crystal	symmetry	case	theory	remark	result
La₂PbS₄	I4̄2d	-	PBE	doubtful	hole effective mass (harmonic mean over directions) 0.995 m0
defect chalcopyrite mercury gallium sulfide	-	uniaxially strained by +2% along [001]	PBE	-	hole effective mass (harmonic mean over directions) 0.429 m0; strain-induced change in total energy 0.907 meV/atom; uniaxial stress (tension positive) 0.662 GPa